## (Mg, Ta)-codoped w-AlN with Mg on 25% and Ta on 12.5% of cation sites, (0001) epitaxial film, +1% biaxial strain, alloy modeled by one Al30Mg12Ta6N48 SQS
r2SCAN+rVV10 results
volume per cation site: 22.86 Å³
c/a ratio: 1.538
mean internal parameter u: 0.3910
mean in-plane stress (positive if tensile): 3.1 GPa

## tetragonal (P42/nmc) HfO2 with Si on 6.25% of the cation sites, clamped to the polar phase's (111) plane at -3% biaxial strain, in its own lowest orientation, one quasi-random Hf30Si2O64 cell
r2SCAN+rVV10 results
remark: the tetragonal cell is distorted, and is tetragonal only on average
volume per cation site: 33.02 Å³
mean in-plane stress (positive if tensile): -2.0 GPa

## (Zn, Zr)-codoped w-AlN with Zn on 16.7% and Zr on 16.7% of cation sites, (0001) epitaxial film, +2% biaxial strain, alloy modeled by one Al32Zn8Zr8N48 SQS
r2SCAN+rVV10 results
volume per cation site: 23.18 Å³
c/a ratio: 1.511
mean internal parameter u: 0.3965
mean in-plane stress (positive if tensile): 6.4 GPa

## Hf0.5Zr0.5O2, tetragonal, S.G. P42/nmc, 6.25% of cation sites occupied by Ti, polar-phase (001) in-plane lattice, ε∥ = +1%, this phase in its lowest-energy epitaxial orientation, single quasirandom Hf15Zr15Ti2O64 supercell
r2SCAN+rVV10 results
remark: the tetragonal cell is distorted, and is tetragonal only on average
volume per cation site: 33.84 Å³
mean in-plane stress (positive if tensile): 1.5 GPa

## polar Pca2₁ phase of Hf0.5Zr0.5O2 with 3.12 cat.% Ca and compensating vacancies on 1.56% of O sites, polar-phase (111) in-plane lattice, ε∥ = +1%, this phase in its lowest-energy epitaxial orientation, single quasirandom Zr16Hf15CaO63 supercell
r2SCAN+rVV10 results
volume per cation site: 34.07 Å³
mean in-plane stress (positive if tensile): 3.6 GPa

## wurtzite Al0.67Sc0.33N with Si on 6.25% of the cation sites and compensating vacancies on 2.08% of the cation sites, stress-free, one quasi-random Al28Sc16Si3N48 cell, lowest unconstrained path found for polarization reversal in 48 formula units
r2SCAN+rVV10 results
volume per cation site (at the transition state): 22.72 Å³
c/a ratio (at the transition state): 1.463
computed band gap (at the transition state): 2.62 eV

## antipolar orthorhombic Pbca ZrO2 with a strontium cation fraction of 3.12% and a compensating oxygen-vacancy concentration of 1.56% of O sites, polar-phase (001) in-plane lattice, ε∥ = +2%, this phase in its lowest-energy epitaxial orientation, single quasirandom Zr31SrO63 supercell
r2SCAN+rVV10 results
volume per cation site: 34.57 Å³
mean in-plane stress (positive if tensile): 5.9 GPa

## Sc-doped m-HfO2 (P21/c), 6.25 cat% Sc, with 1.56% compensating O vacancies, polar-phase (111) in-plane lattice, ε∥ = +1%, this phase in its lowest-energy epitaxial orientation, single quasirandom Hf30Sc2O63 supercell
r2SCAN+rVV10 results
volume per cation site: 32.73 Å³
mean in-plane stress (positive if tensile): -6.0 GPa

## ZrO2 (T phase, P42/nmc symmetry), in-plane lattice fixed to the polar phase's (011) plane at +3% biaxial strain, most stable orientation of this phase
r2SCAN+rVV10 results
remark: the tetragonal cell is distorted, and is tetragonal only on average
volume per cation site: 35.01 Å³
mean in-plane stress (positive if tensile): 6.2 GPa

## polar o-HfO2 co-doped on the cation sublattice with In (6.25%) and Ta (6.25%), σ = 0, Hf28In2Ta2O64 SQS (one configuration), lowest path found for P reversal of 32 f.u., no constraint on the path
r2SCAN+rVV10 results
volume per cation site (at the transition state): 32.83 Å³
computed band gap (at the transition state): 4.16 eV

## polar orthorhombic (Pca21) HfO2 with W on 12.5% of the cation sites and compensating vacancies on 6.25% of the cation sites, stress-free, one quasi-random Hf26W4O64 cell, uniform polarization reversal with the polar and spacer layers swapping roles
r2SCAN+rVV10 results
volume per cation site (at the transition state): 34.64 Å³
computed band gap (at the transition state): 3.22 eV

## wurtzite GaN containing 33.3 at.% lanthanum relative to total cations, (0001) epitaxial film, +1% biaxial strain, alloy modeled by one Ga32La16N48 SQS
r2SCAN+rVV10 results
volume per cation site: 28.43 Å³
c/a ratio: 1.577
mean internal parameter u: 0.3849
mean in-plane stress (positive if tensile): 1.8 GPa

## La-doped layered hexagonal Al0.67Sc0.33N (8.33% of cation sites, layers held flat), εxx = εyy = -1% referred to the wurtzite phase's (0001) plane, one SQS realization, Al28Sc16La4N48
r2SCAN+rVV10 results
volume per cation site: 22.23 Å³
c/a ratio: 1.434
mean in-plane stress (positive if tensile): -25.4 GPa

## polar Pca2₁ phase of ZrO2 with 3.12 cat.% Mg and compensating vacancies on 1.56% of O sites, (111) film with εxx = εyy = +1% in the film plane, one Zr31MgO63 SQS supercell, homogeneous reversal, former spacer layers carrying the polarization afterwards and former polar layers acting as spacers
r2SCAN+rVV10 results
volume per cation site (at the transition state): 34.23 Å³
computed band gap (at the transition state): 4.26 eV

## wurtzite GaN with Sc on 25% of the cation sites, (0001) film at +1% biaxial strain, one quasi-random Ga36Sc12N48 cell
r2SCAN+rVV10 results
volume per cation site: 24.25 Å³
c/a ratio: 1.559
mean internal parameter u: 0.3877
mean in-plane stress (positive if tensile): 3.2 GPa

## polar orthorhombic (Pca21) ZrO2 with Tm on 12.5% of the cation sites and compensating vacancies on 3.12% of the O sites, stress-free, one quasi-random Zr28Tm4O62 cell
r2SCAN+rVV10 results
volume per cation site: 34.39 Å³
mean polar displacement of the anions from their fluorite sites: 0.221 Å